First-principles data

According to r2SCAN+rVV10 shifted to the HSE06 gap, triclinic iridium molybdenum selenide IrMoSe4 (P1) has a refractive index at 589 nm normal to the ac plane of 3.66, a refractive index for 589 nm light polarised parallel to the c-axis of 4.76 and an a-axis refractive index at 589 nm of 5.12.
According to r2SCAN+rVV10 shifted to the HSE06 gap, triclinic TlPCl3 (P-1) has a refractive index at a wavelength of 589 nm of 3.08.
According to r2SCAN+U shifted to the HSE06 gap, orthorhombic strontium lanthanum chromium oxide Sr3LaCr2O8 (Amm2) has a refractive index at a wavelength of 589 nm of 2.19.
According to r2SCAN+U+rVV10 shifted to the HSE06 gap, triclinic manganese gold bromide MnAuBr4 (P-1) has a principal index of refraction at λ = 589 nm with vibration direction 45° from c of 2.51, a refractive index at 589 nm for light polarized in a second direction, also 45° from c of 2.08 and a principal refractive index at 589 nm (31° from b) of 2.53.
At the r2SCAN+rVV10 shifted to the HSE06 gap level, triclinic C23H15NO (P-1) shows a refractive index at a wavelength of 589 nm of 2.87.
According to r2SCAN+rVV10 shifted to the HSE06 gap, K4La3UTe8 (R-3m) has an ordinary refractive index at 589 nm of 2.44 and a refractive index for 589 nm light polarised parallel to the c-axis of 2.35.
At the r2SCAN+U shifted to the HSE06 gap level, orthorhombic barium yttrium manganese oxide BaYMnO4 (Pnma) shows a refractive index at a wavelength of 589 nm of 2.14.
At the r2SCAN shifted to the HSE06 gap level, orthorhombic strontium vanadium oxide SrV3O9 (C222_1) shows a refractive index at a wavelength of 589 nm of 1.51.
According to r2SCAN shifted to the HSE06 gap, monoclinic lithium cerium scandium selenide Li2CeScSe4 (P2/m) has a refractive index at 589 nm normal to the bc plane of 2.36, a refractive index for 589 nm light polarised parallel to the c-axis of 2.53 and a refractive index along the b axis at 589 nm of 2.53.
According to r2SCAN shifted to the HSE06 gap, triclinic silver cadmium fluoride Ag2CdF6 (P-1) has a principal refractive index at 589 nm (38° from b) of 1.65, a 589 nm refractive index along an indicatrix axis inclined at 46° to a of 1.87 and a principal index of refraction at λ = 589 nm with vibration direction 38° from c of 2.26.
At the r2SCAN shifted to the HSE06 gap level, triclinic cesium mercury fluoride Cs2Hg2F7 (P-1) shows a refractive index at a wavelength of 589 nm of 1.38.
According to r2SCAN+U shifted to the HSE06 gap, Sr3LaV2O8 (Amm2) has a refractive index at a wavelength of 589 nm of 1.44.
At the r2SCAN shifted to the HSE06 gap level, monoclinic lithium cerium neptunium sulfide Li3CeNp2S6 (C2/m) shows a refractive index at 589 nm normal to the ab plane of 2.36, an a-axis refractive index at 589 nm of 3.25 and a refractive index along the b axis at 589 nm of 3.27.
At the r2SCAN shifted to the HSE06 gap level, Cs2AgF6 (I4/mmm) shows an ordinary refractive index at 589 nm of 1.72 and a refractive index for 589 nm light polarised parallel to the c-axis of 1.81.
At the r2SCAN shifted to the HSE06 gap level, rhombohedral barium rhodium oxide Ba6Rh5O15 (R32) shows a refractive index at a wavelength of 589 nm of 2.14.
At the r2SCAN+U shifted to the HSE06 gap level, tetragonal praseodymium chromium oxide PrCrO4 (I4_1/amd) shows an ordinary refractive index at 589 nm of 2.05 and a refractive index for 589 nm light polarised parallel to the c-axis of 2.17.
At the r2SCAN+U shifted to the HSE06 gap level, tetragonal silver cobalt fluoride Ag5CoF8 (I-4) shows a refractive index at a wavelength of 589 nm of 1.55.
According to r2SCAN+rVV10 shifted to the HSE06 gap, triclinic NpCl2F5 (P-1) has a principal refractive index at 589 nm (20° from b) of 1.67, a principal refractive index at 589 nm (axis nearly normal to the ab plane) of 1.70 and a 589 nm refractive index along an indicatrix axis inclined at 10° to a of 2.01.
According to r2SCAN+rVV10 shifted to the HSE06 gap, orthorhombic rubidium arsenide Rb2As3 (Fmmm) has a refractive index at a wavelength of 589 nm of 1.62.
At the r2SCAN+rVV10 shifted to the HSE06 gap level, triclinic C28H30N4O2S2 (P-1) shows a refractive index at a wavelength of 589 nm of 1.41.
According to r2SCAN shifted to the HSE06 gap + spin-orbit coupling, CaBiSe2F (P4/nmm) has a refractive index at a wavelength of 589 nm of 2.66.
At the r2SCAN shifted to the HSE06 gap level, hexagonal rubidium osmium oxide RbOsO3 (P6_3/mmc) shows an ordinary refractive index at 589 nm of 2.02 and a refractive index for 589 nm light polarised parallel to the c-axis of 5.80.
At the r2SCAN+rVV10 shifted to the HSE06 gap level, mackinawite (FeS) (P4/nmm) shows an ordinary refractive index at 589 nm of 3.65 and a refractive index for 589 nm light polarised parallel to the c-axis of 2.41.
At the r2SCAN shifted to the HSE06 gap + spin-orbit coupling level, hexagonal Zr2At3Br3 (P-62m) shows a refractive index at a wavelength of 589 nm of 2.21.
According to r2SCAN shifted to the HSE06 gap + spin-orbit coupling, monoclinic K2Tl2Se2S (C2/m) has a refractive index at a wavelength of 589 nm of 2.02.
According to r2SCAN shifted to the HSE06 gap, monoclinic sodium copper silver phosphide Na4CuAgP2 (C2/m) has a refractive index at a wavelength of 589 nm of 3.30.
According to r2SCAN+U shifted to the HSE06 gap, monoclinic lithium iron iridium oxide Li4FeIrO6 (C2) has a refractive index at a wavelength of 589 nm of 1.08.
According to r2SCAN+rVV10 shifted to the HSE06 gap, monoclinic potassium bromide K6Br5 (C2/m) has an a-axis refractive index at 589 nm of 1.38, a refractive index at 589 nm normal to the ab plane of 1.69 and a refractive index along the b axis at 589 nm of 1.80.
At the r2SCAN+U+rVV10 shifted to the HSE06 gap level, monoclinic uranium titanium bromide UTiBr6 (C2/m) shows a refractive index at a wavelength of 589 nm of 1.39.
At the r2SCAN+U+rVV10 shifted to the HSE06 gap level, triclinic MnH2I5 (P1) shows a refractive index at a wavelength of 589 nm of 1.93.
At the r2SCAN+U shifted to the HSE06 gap level, monoclinic thallium cerium chromium oxide TlCeCr2O8 (C2/m) shows a 589 nm refractive index along an indicatrix axis inclined at 16° to a of 1.96, a principal index of refraction at λ = 589 nm with vibration direction 13° from c of 2.04 and a principal refractive index at 589 nm (3° from b) of 2.04.
According to r2SCAN+rVV10 shifted to the HSE06 gap, monoclinic lithium protactinium bromide LiPaBr4 (C2/m) has a refractive index at a wavelength of 589 nm of 1.64.